{"formula": "an O vacancy in amorphous In-Sc oxide (In:Sc = 5:1)", "case": "10 sampled sites that can trap electrons, Fermi level at the conduction band minimum", "xc": "DD-PBE0", "remark": "a learned potential made the glass; not checked against measurements", "percentage of sites whose stable charge state is 0 [%]": 50, "percentage of sites whose stable charge state is +2 [%]": 50}